Computed values

| formula | symmetry | system | method | remark | electron-phonon coupling constant λ | electronic MFP λ<sub>e</sub> (T = 300 K) [nm] | measured |
|---|---|---|---|---|---|---|---|
| GeNb | P2<sub>1</sub>3 | - | PBEsol | - | 0.392 | 5.837 | - |
| MoNbTaW | Cmm2 | - | r2SCAN | - | 0.395 | 10.71 | - |
| WC-type niobium nitride | - | (10-10) in-plane biaxial strain of -2% | r2SCAN | doubtful | 0.090 | 26.68 | unstrained NbN (phase not stated): electron–phonon coupling constant 0.95 (femtosecond pump-probe reflectivity) |
| B<sub>4</sub>V<sub>3</sub>Zr | Pmm2 | in the unit cell of ZrTa<sub>3</sub>B<sub>4</sub> | PBEsol | - | 0.320 | 4.877 | - |
| Pt<sub>3</sub>Zn | Cmmm | - | r2SCAN | - | 0.307 | 9.936 | - |
| NiRu<sub>2</sub>Sc<sub>3</sub> | Cmmm | - | r2SCAN | - | 0.156 | 19.18 | - |
| ScNi2In | Fm-3m | - | PBEsol | - | 0.315 | 7.019 | - |
| Co<sub>2</sub>HfSi<sub>2</sub> | I4/mmm | (100) in-plane biaxial strain of -1.5% | PBEsol | - | 0.216 | 10.28 | - |
| Cu<sub>7</sub>In | Fm-3m | - | r2SCAN | - | 0.206 | 22.65 | - |
| Sr2Pt2Sn | Immm | - | r2SCAN | - | 0.451 | 6.119 | - |
| C<sub>3</sub>N<sub>2</sub>V<sub>6</sub> | C2/m | in the unit cell of Ti<sub>6</sub>C<sub>3</sub>N<sub>2</sub> | r2SCAN | - | 0.726 | 2.312 | - |
| CN<sub>3</sub>TaW<sub>3</sub> | Pmm2 | in the unit cell of VW<sub>3</sub>CN<sub>3</sub> | r2SCAN | - | 0.683 | 5.688 | - |